film of dimolybdenum boride (101) on Rb2CaH4 (001) by r2SCAN+rVV10 => minimum atom–atom distance between film and substrate 1.91 angstrom, interfacial dipole 2.92 eV
film of Pd13Te3 (110) on iridium triantimonide (110) by r2SCAN+rVV10 => minimum atom–atom distance between film and substrate 2.56 angstrom